DFT results

[Ru(HO2)2(H2O)4]⁺(aq) + HO2⁻(aq) ⇌ [Ru(HO2)3(H2O)3](aq) + H2O (ligand, in any protonation state: peroxide) was studied in LC-ωPBE-D3(BJ)/SMD//B3LYP-D4 with no outer waters (remark: the same calculation in ωB97M-V/SMD missed its lab check; the method's mean absolute error on like measurements is 8.8 log units), where its log stability constant (log₁₀ K) at 25 °C equals 14.7.